| Compound | Space group | System | Theory | Remark | Result | measured |
|---|---|---|---|---|---|---|
| Ga₂Ru₂La₂C | - | thin (100)-oriented layer, about 13 Å thick (on the ordered crystal's own axes) | WC | - | vacuum work function 3.7 eV | - |
| chalcopyrite zinc tin diphosphide | - | platinum dopant on a tin site, 1 in 10 | HSE | - | theoretical largest eigenvalue gap in the neighborhood of the Fermi level 0.472 eV; theoretical E_gap (HOMO-LUMO) 0.000 eV | undoped ZnSnP2 (I-42d): band gap 1.45 eV (298 K) |
| VGe2 | I4/mmm | (100) surface, 4.9 Å film | r²SCAN | - | DOS within ~0.2 eV of EF 0.778 states/eV per atom | - |
| Sn₄Zn₃CuBa₂ | #115 | neutral helium at an interstitial site, 30-atom cell, from the pure elements | GAM | doubtful: it includes the strain energy of another functional's geometry | formation enthalpy 1.3 eV | - |